With DSH, we obtain for Rb₅LiO₆ (space group Imm2) a theoretical band gap of 5.93 eV.
Calculations on BeZnSe₂ (space group P4̄m2) with B1WC yield a theoretical band gap of 3.36 eV.
With SG4, we obtain for TiSnPtS₆ (space group P3m1) a theoretical band gap of 0.25 eV.
With hybrid DFT (HSE06), we obtain for RbSnH₂ (space group C2) (in the RbGeH₂ lattice) a theoretical band gap of 2.58 eV.
With PBEsol+DMFT, we obtain for Na₂TiO₃ (space group Imm2) a theoretical band gap of 4.66 eV.
When unstrained VB2 (phase not stated) is measured, the band gap is 0 eV (metallic, no gap). Calculations on VB2 (space group R-3m) (+0.8% uniaxial strain along [0001]) with DFT (PBEsol) yield a theoretical band gap of 0.00 eV.
Calculations on Zn₇S₆Te (space group Imm2) with DD-PBE0 yield a theoretical band gap of 1.92 eV.
With DFT-LDA, we obtain for Sr₂CaPbTe₄ (space group P2/m) ([001] axis strained uniaxially by +1%) a theoretical band gap of 1.95 eV.
Calculations on PtSSe (space group C2/m) (+1.2% biaxial strain in the (100) plane) with HSE06+D3(BJ) yield a theoretical band gap of 0.78 eV.
Calculations on YRhCuSi₂ (space group I4̄m2) (in the YAuCuSi₂ lattice) with hybrid DFT (HSE06) yield a theoretical band gap of 0.00 eV.
Calculations on TiSnSSe₃ (space group P3m1) (under 1.5 GPa) with optB88-vdW yield a theoretical band gap of 0.00 eV.
Calculations on PtNiCuRu (space group Pmmm) with vdW-DF-cx yield a theoretical band gap of 0.00 eV.